Computed values

[DFT-r2SCAN] Ca2GeO4 (space group Fddd), Sn atom occupying a Ge lattice site, 1 in every 4 substituted: unit-cell parameter a = 6.375 angstrom, unit-cell parameter b = 10.25 angstrom, c = 12.24 angstrom, average of the 4 shortest interatomic distances from the doping site = 1.948 angstrom, volume change per atom = 2.502 %